La3SiC2O9F3 (Amm2) / DFT-r2SCAN / density: 4.750 g/cm³ / average nearest-neighbor distance: 1.704 Å / a: 5.112 Å / b lattice parameter: 12.30 Å / unit-cell edge length c: 7.449 Å / mean C–neighbor distance (3 nearest neighbors): 1.294 Å
Nb4Ag3CuO12 (P1) / DFT-r2SCAN / density: 6.618 g/cm³ / average nearest-neighbor distance: 1.976 Å / a: 5.403 Å / b lattice parameter: 5.586 Å / unit-cell edge length c: 7.912 Å / mean Cu–neighbor distance (3 nearest neighbors): 2.089 Å